crystal	space group	case	experiment	method	remark	result
B2 CoAl (110)	-	film 8.0 angstroms in thickness	-	PBEsol	-	E<sub>vac</sub> − E<sub>F</sub> 4.9 eV
rhombohedral MgZnO<sub>2</sub>	R3m, rhombohedral	point defect Vac<sub>Mg</sub><sup>×</sup>, relative to the pure elements, supercell of 28 atoms	-	PBE+D3(BJ)	doubtful: it includes the strain energy of another functional's geometry	formation enthalpy 8.5 eV
tetragonal Cr<sub>2</sub>In (100)	I4/mmm, tetragonal	film 9.0 angstroms in thickness	-	LDA	-	E<sub>vac</sub> − E<sub>F</sub> 4.3 eV
hexagonal ScCu<sub>2</sub>N<sub>2</sub>I (11-20)	P-6m2, hexagonal	film 4.8 angstroms in thickness	-	PET-MAD-S 1.6 (machine-learned potential)	-	surface energy γ 0.7 J/m²
Ta3NbC4	Pm-3m	V substituting for Nb, 1 in 4	-	PET-MAD-S 1.6 (machine-learned potential)	-	substitution energy E<sub>sub</sub> 0.2 eV
monoclinic Na<sub>8</sub>Tl<sub>2</sub>Cl<sub>7</sub>FBr<sub>2</sub>	Pm, monoclinic	-	-	BLYP	-	hole effective mass (harmonic mean over directions) 1.267 m0
PtPd3Ni2Si3	Amm2	-	-	PBE	doubtful: it includes the strain energy of another functional's geometry	enthalpy of formation -0.6 eV/atom
ZnSiO3	C2/m	Cl substituting for O (next to 2 Si and 1 Zn), 1 in 18	-	PBE	-	cell parameter a 11.19 Å; unit cell dimension b 2.863 Å; lattice parameter c 7.605 Å; mean dopant-site bond length (CN = 3) 2.365 Å; relative variation of the volume per atom 5.103 %
orthorhombic SrCa<sub>2</sub>MgPb<sub>2</sub>	Pmn2<sub>1</sub>, orthorhombic	point defect Ga<sub>Pb</sub> (7-fold site), 25% Ga substitution	-	r²SCAN	-	calculated energy gap between occupied and unoccupied states 0.000 eV
TaNbO5	Cm	-	-	PBE	-	calculated electronic band gap 2.9 eV
GaAs	-	(110) film, ca. 8 Å thick, outermost arsenic exchanged for nitrogen	-	PBEsol	-	mean NN distance 2.095 Å; vertical height h between the lowest and highest atoms 4.773 Å; nearest-neighbor distance between a substituted site and the rest of the film 1.902 Å
TiPtSe2Te2	P-3m1	Br substituting for Te, 12.5% Br	-	HSE06	-	total magnetization of the cell 1.092 μB; largest on-site spin moment 0.373 μB
ScSbSeTe<sub>2</sub>	-	sheet	-	r²SCAN	doubtful	ionization potential 5.3 eV
NiAs-type SnCu	-	-	-	LDA	-	enthalpy of formation 0.0 eV/atom
FeNi4	Immm	(001) surface, 6.1 Å film	FeNi4 (Fm-3m): work function 5 eV	LDA	-	E<sub>vac</sub> − E<sub>F</sub> 5.0 eV
Ge5SiN8	R-3m	Ga substituting for Ge (4-fold site), 1 in 10	-	PBEsol	-	cell parameter a 5.768 Å; lattice parameter c 14.18 Å; mean dopant-site bond length (CN = 4) 1.928 Å; relative variation of the volume per atom 0.717 %
half-Heusler LuPtBi (110)	-	film 6.9 angstroms in thickness	-	LDA	-	mean NN distance 2.761 Å; slab thickness between the outermost nuclei 5.069 Å; closest atom–atom distance 2.660 Å
B1 NbC (001)	-	film 13.4 angstroms in thickness	NbC (Fm-3m): mean surface energy 2.35 J/m²	PBE	-	surface energy γ 1.4 J/m²
D019 YAl<sub>3</sub>	P6<sub>3</sub>/mmc, hexagonal	-	-	PBE	-	near-Fermi-level density of states (DOS, window half-width ≈ 0.2 eV) 0.340 states/eV per atom
tetragonal NaAgSe	P4/nmm, tetragonal	point defect Vac<sub>Ag</sub><sup>×</sup>, relative to the pure elements, supercell of 24 atoms	-	LDA	doubtful: it includes the strain energy of another functional's geometry	formation enthalpy 0.7 eV
monoclinic RuCo (001)	P2/m, monoclinic	film 6.4 angstroms in thickness	-	PW91	-	calculated electronic band gap 0.0 eV
orthorhombic Ta<sub>3</sub>CN<sub>2</sub> (010)	Amm2, orthorhombic	film 13.8 angstroms in thickness	-	PBE	-	near-Fermi-level density of states (DOS, window half-width ≈ 0.2 eV) 0.369 states/eV per atom
Li2AgBr3	C2/m	(010) surface, 12.0 Å film	-	PBE	-	surface energy γ 0.2 J/m²
tetragonal Ge<sub>2</sub>SiN<sub>4</sub>	I-42d, tetragonal	-	-	r2SCAN0	-	calculated maximum bandgap in the neighbourhood of the Fermi energy 5.280 eV; calculated energy gap between occupied and unoccupied states 5.280 eV